formula, space group, case, measured, method, result
SnPb2Mg3Se6, #12, -, -, DFT-PBE, mean atomic volume 25 Å³/atom
PbSe, Cmcm, "sheet, 1 layer", "bulk PbSe (phase not stated): band gap 0.26 eV (direct, at L point)", HSE06@PBE, calculated energy band gap 1.7 eV
Hf2TaW2C5, C2/m, -, -, PET-OMat-S (machine-learned potential), bulk modulus 282 GPa
(11-20)-oriented ordered Ga0.25Al0.75N surface, #156, 7.8 Å thin film, -, DFT-PBEsol, electron affinity 3.3 eV